{"formula": "In-Zn-O in the amorphous phase (In:Zn at. ratio 1:5)", "case": "Zn atom (bonded to 4 O; 3.53 Å from the defect) at an O vacancy holding two H (charge 0; as two H on metals; the missing O was bonded to 2 In and 2 Zn; nearest metals Zn at 2.1 Å, Zn at 2.1 Å, In at 2.2 Å, In at 2.8 Å and Zn at 3.2 Å)", "xc": "HSE06 on r2SCAN geometries", "remark": "such values missed their lab check; a learned potential made the glass", "⁶⁷Zn NQCC (C_Q) [MHz]": 8.7}
{"formula": "amorphous multicomponent oxide with In, Ga and Zn cations in a mole ratio of 1:3:6", "case": "Zn atom (bonded to 3 O; 1.44 Å from the defect) at an O vacancy with one H 4.2 Å away (charge -1; as H on metal; the missing O was bonded to 1 Ga and 3 Zn; the metals nearest to the vacant site are Zn at 1.4 Å, Zn at 1.4 Å, Zn at 1.6 Å, Zn at 3.4 Å and Zn at 3.4 Å)", "xc": "LAK on r2SCAN geometries", "remark": "such values missed their lab check; a learned potential made the glass; metals trap two of the electrons, and in HSE06 such forms are almost never as stable as charge +1", "⁶⁷Zn NQCC (C_Q) [MHz]": 21.8}
{"formula": "Ru(10-10) with 6.5 Cl per nm² on its terrace", "case": "etch step *RuCl3 + *Cl → RuCl4(g) (the Ru is an adatom, and takes Cl from the terrace), 0.92 nm² cell", "xc": "RPBE//r2SCAN+rVV10", "remark": "not checked against measurements; a structure isn't fully relaxed; its electronic state is in doubt; r2SCAN+rVV10's magnetism here may be an artefact; the open-shell product is less sure", "reaction energy including product desorption [eV]": 2.60, "desorption energy of the gaseous reaction product [eV]": 2.29}
{"formula": "clean Ge(100)-p(2×2) with buckled dimers", "case": "band of the rock of CH3 bonded to C (mixed with the skeletal bend at N bonded to two C and Hf; skeletal bend at Hf bonded to two Ge and three N; the 3rd highest in wavenumber of 3 such; one mode per cell) at the reacting site after the step Hf(NEtMe)4 → Hf(NEtMe)3* + NEtMe*, cell area 1.3 nm²", "xc": "PBEsol", "remark": "not checked against measurements; another conformer than in r2SCAN+rVV10; the product may have lower forms", "out-of-plane IR intensity per cell [km/mol]": 4.5}
{"formula": "In-Zn-O in the amorphous phase (In:Zn at. ratio 1:2)", "case": "O atom (bonded to 3 In and 1 Zn at 2.01 to 2.23 Å), non-defective cell, melt-quench realization 5", "xc": "HSE06 on r2SCAN geometries", "remark": "such values missed their lab check; a learned potential made the glass", "nuclear quadrupole coupling constant C_Q of ¹⁷O [MHz]": 2.30}
{"formula": "β-silicon nitride", "sg": "P6_3/m, #176", "case": "H–Ge complex (H_i–Ge_Si), net magnetization 0 μB (q = +1), 1 μB (q = 0)", "xc": "HSE06", "remark": "it has rearranged away from the named sites; one charge is never the lowest (negative U)", "(+1/0) thermodynamic transition level above the valence band edge [eV]": 3.70, "(+1/0) thermodynamic transition level below the conduction band edge [eV]": 2.07}
{"formula": "the transition state of the gas-phase protolysis WCl6 + HBr → WBrCl5 + HCl", "case": "singlet path", "xc": "ωB97X-D3(BJ)", "distance between the H and Cl atoms of the bond being made [angstrom]": 1.69, "forming-bond H-Cl Mayer BO": 0.30}
{"formula": "initially bare NbN(100) in which 10.3 N per nm² have been substituted by O", "case": "removal of one surface atom as Nb(g), 0.78 nm² surface cell", "xc": "RPBE//r2SCAN+rVV10", "remark": "not checked against measurements; a rebuilt layer, which a real surface needn't reach; an upper bound", "removal energy of the most easily removed site found, with surface species providing any ligands [eV]": 7.00}
{"formula": "the gas-phase dissociative ionization e⁻ + ScEt2(OH) → ScEt(OH) + C2H5⁺ + 2 e⁻", "xc": "ωB97M-V//ωB97X-D3(BJ)", "remark": "not checked against measurements", "thermochemical threshold Eth(0 K) [eV]": 10.83}
{"formula": "rs-AlN with 12.5 cation% Ga and 12.5 cation% Lu", "case": "zero pressure, one Al36Ga6Lu6N48 SQS", "xc": "r2SCAN+rVV10", "ECN of Al": 5.8, "average bond length of Al [angstrom]": 2.050, "ECN of Lu": 5.9, "average bond length of Lu [angstrom]": 2.214, "ECN of Ga": 5.8, "average bond length of Ga [angstrom]": 2.096}
{"formula": "glassy Hf2Si2O5N2", "case": "one triplet O2 molecule, at one cell's bottleneck, in a ring of 6 Si, 4 N and 2 O atoms, centred 2.14 Å from the nearest atom of the undisturbed glass, closest contact O to O 2.30 Å", "xc": "transition-state theory on r2SCAN+rVV10", "remark": "not checked against measurements; a learned potential made the glass; the search can miss sites where the gas takes an electron or reacts; for the intact gas, which may also react with the glass; uncertain by an order of magnitude or more; a real film may be far more permeable", "log10 permeability coefficient (mol m⁻¹ s⁻¹ Pa⁻¹) for that cell at 25 °C, dilute gas": -47.0, "log10 permeability coefficient (mol m⁻¹ s⁻¹ Pa⁻¹) for that cell at 200 °C, dilute gas": -35.4, "log10 permeability coefficient (mol m⁻¹ s⁻¹ Pa⁻¹) for that cell at 400 °C, dilute gas": -29.5, "log10 permeability coefficient (mol m⁻¹ s⁻¹ Pa⁻¹) for that cell at 900 °C, dilute gas": -23.4}
{"formula": "gaseous Ir(iPr-amd)(C2H4)", "case": "name: (N,N'-diisopropylacetamidinato)(ethylene)iridium", "xc": "ωB97M-V//ωB97X-D3(BJ)", "ΔE for cation relaxation from the neutral equilibrium structure [eV]": -0.32}
{"formula": "clean Ir(111) single-crystal surface", "case": "ordered monolayer of the alkyne C10H18 (R-C≡CH → RCC* + ½ H2, R = octyl), 1-molecule cell, 5.24 molecules/nm²", "xc": "rev-vdW-DF2", "remark": "this kind of calculation missed its lab check", "molecular layer thickness, taken as the vertical distance from the uncoated surface's top atom to the layer's top atom, H not counted [angstrom]": 12.2}
{"formula": "slab model of the tetragonal HfO2 (100) surface (P42/nmc, free-standing, 3 cation layers)", "case": "indexed with a = 3.6 Å, b = 3.6 Å, c = 5.2 Å, no adsorbates", "xc": "r2SCAN+rVV10", "remark": "not checked against measurements; the film left that phase as it relaxed, and what it became depends on the search", "effective coordination number (ECoN) of cation layer 1 from the higher-vacuum-level surface": 4.8, "effective coordination number (ECoN) of cation layer 2 from the higher-vacuum-level surface": 4.9, "effective coordination number (ECoN) of cation layer 3 from the higher-vacuum-level surface": 4.4}
{"formula": "clean Au(111) single-crystal surface", "case": "ordered monolayer of the carboxylic acid C7H6O2 (R-COOH → RCOO* + ½ H2, R = phenyl), 2-molecule cell, 4.58 molecules/nm²", "xc": "r2SCAN+rVV10 on rev-vdW-DF2 geometries", "remark": "not checked against measurements; without the herringbone reconstruction", "reaction energy per molecule relative to the uncoated surface and gas-phase molecules (negative = favorable) [eV]": -0.22, "substrate workfunction (WF) before SAM deposition [eV]": 5.29}
{"formula": "reaction of HCl with Zn(OH)(TeH)(H2O)2 in water to give ZnCl(OH)(H2O)2 and TeH2", "case": "undissociated solutes at 1 mol L⁻¹ in pure water, no explicit solvent molecules", "xc": "ωB97M-V/SMD//B3LYP-D4", "remark": "checked against only a few measurements", "Gibbs free energy of reaction at 25 °C [kJ mol⁻¹]": -36.0, "ΔE_rxn (electronic) [kJ mol⁻¹]": -31.6}
{"formula": "NbAl3 (niobium trialuminide)", "sg": "I4/mmm, #139", "case": "vacancy-assisted Mg migration, occupying the Al lattice site, associated with a missing Al atom", "xc": "r2SCAN", "Bader charge on Mg at the saddle point [e]": 1.54, "m_Mg at the TS [μB]": 0, "relaxation volume at the saddle point [Å^3]": 4.0, "nearest magnesium-aluminum distance at the transition state [angstrom]": 2.72, "nearest magnesium-niobium distance at the transition state [angstrom]": 2.88}
{"formula": "OH-terminated α-quartz SiO2(0001) (geminal silanols, 9.7 OH/nm²)", "case": "etch step (*O)2SiCl2 + HCl(g) + H2O(g) → (*O)SiCl3 + *OH + H2O(g) (HCl breaking the Si-O back bond, with H2O as the proton's relay), 1.44 nm² surface cell", "xc": "HSE06-D3(BJ)//r2SCAN+rVV10 with a ωB97M-V cluster correction", "remark": "not checked against measurements", "ΔE_rxn with reactants and products at infinite separation [eV]": 0.27, "energy change on forming the adsorbed products from the separated reactants [eV]": 0.06, "energy required to desorb the volatile reaction product [eV]": 0.21}
{"formula": "dimerized Si0.5Ge0.5(100)-2×1 with one H adsorbed at each end of every dimer", "case": "reaction Si-H* + Sn(NMe2)4 → Si-Sn(NMe2)3* + HNMe2 (ligand exchange on a hydrogen-ended surface), 1.22 nm² surface cell", "xc": "RPBE//r2SCAN+rVV10", "remark": "not checked against measurements; one random arrangement of the alloy; the saddle may be that of another motion", "barrier height referenced to the adsorbed state [eV]": 0.34, "energy of the transition state above the separated reactants [eV]": 1.02, "Ea,rev (from adsorbed products) [eV]": 0.01}
{"formula": "iron interstitial in amorphous Al2O3", "case": "charge state q = +1, electron chemical potential at midgap, average over the cells' most stable sites", "xc": "r2SCAN", "remark": "not checked against measurements; a learned potential made the glass", "insertion energy relative to bulk Fe [eV]": 1.92, "solution energy relative to a free Fe atom [eV]": -2.71}
{"formula": "wurtzite beryllia", "sg": "P6_3mc, #186", "case": "substitutional Re impurity at the Be site (Re_Be)", "xc": "r2SCAN", "remark": "the spin is unsure", "N_unpaired (q = +4)": 1, "N_unpaired (q = +3)": 2, "N_unpaired (q = +2)": 1, "N_unpaired (q = +1)": 0.0, "N_unpaired (q = 0)": 1, "N_unpaired (q = -1)": 2}
{"formula": "glassy LaAlO3", "case": "reaction Al-O + H2 → Al-H + H-O of one molecule with one Al-O bond, at one 1.76 Å bond picked for a low transition state, with the attacked Al bonded to 4 O, and the leaving O to 1 Al and 3 La at angles of 84°, 123° and 131° to the bond, at the transition state", "xc": "r2SCAN+rVV10", "remark": "a learned potential made the glass; other bonds change too; the attacked bond doesn't fully break; a higher saddle may lie on the way", "imaginary frequency (rest of the glass fixed) [cm^-1]": 306, "Al–O distance (attacked atom to leaving atom) [angstrom]": 1.81, "Al–H attack distance (target atom to the attacking atom of the molecule) [angstrom]": 2.28, "distance between the molecule's attacking and transferred hydrogen atoms [angstrom]": 1.10, "distance d(O–H) between the leaving and transferred atoms [angstrom]": 1.16}
{"formula": "zinc-blende indium(III) phosphide", "case": "S–P complex (S_P–P_In), q = +1", "xc": "r2SCAN", "P Bader charge (one atom, 1.6 Å from the defect center) [e]": 0.10, "average Bader charge of 3 P atoms 3.2 Å from the defect center [e]": -0.59, "average Bader charge of 3 In atoms 3.3 Å from the defect center [e]": 0.90, "average Bader charge of 6 In atoms 4.3 Å from the defect center [e]": 0.83, "average Bader charge of 3 P atoms 5.3 Å from the defect center [e]": -0.81}
{"formula": "ordered In0.25Al0.75P", "sg": "P-43m, #215", "case": "substitutional Ni impurity at the In site (Ni_In), chemically ordered alloy, elemental reservoirs (Δμi = 0 for all species)", "xc": "HSE06", "remark": "a hybrid suits this metal reservoir poorly; not checked against measurements", "ΔHf (EF = E_VBM + Eg/2) [eV]": 0.97, "preferred defect charge q with the electron chemical potential at mid-gap [e]": -1, "defect formation energy at the valence band maximum (q = 0) [eV]": 1.58, "defect formation energy at the valence band maximum (q = -1) [eV]": 2.17, "defect formation energy at the valence band maximum (q = -2) [eV]": 4.34}